DFT results

Formula & Case & Method & Remark & ¹⁷O NMR quadrupolar coupling parameter C_Q [MHz] & EFG asymmetry parameter η \\
\hline
InGaZnO$_4$ (amorphous) & O atom (bonded to 2 Ga and 1 Zn; to 2 Ga and 2 Zn without the defect; 3.35 Å from the defect) at an O vacancy (charge +2; the missing O was bonded to 1 In, 1 Ga and 2 Zn; nearest metals Zn at 1.9 Å, Ga at 2.4 Å, Zn at 2.5 Å, In at 2.6 Å and Ga at 3.4 Å) & DFT (r2SCAN) & such values missed their lab check; a learned potential made the glass; includes a lasting rearrangement of the glass & -5.07 & 0.88 \\